Calculated properties

compound	symmetry	system	theory	result
BaIrAs<sub>2</sub>	Cmcm	(131) slab	r2SCAN	surface energy 0.67 J/m²
SrCaBiTaO6	R3	-	r2SCAN	electron self-trapping energy 1.10 eV; depth of the self-trapped electron's level 2.68 eV
Zr<sub>2</sub>WRe<sub>3</sub>	R-3m	(02-21) slab	r2SCAN	surface energy 3.05 J/m²
BeGaAlSiN4	I-4	-	HSE06	computed band gap 4.60 eV